Crystal & Method & Remark & Migration energy of the Ag interstitial or interstitialcy along [-111] [eV] & Migration energy of the Ag interstitial or interstitialcy along [1-45] [eV] \\
\hline
grain boundary diffusion of Ag along the Σ7 (321)[-111] symmetric tilt boundary in fcc Au & RPBE & the same calculation in r2SCAN missed its lab check; may depend on the cell's width & 0.48 & 0.48 \\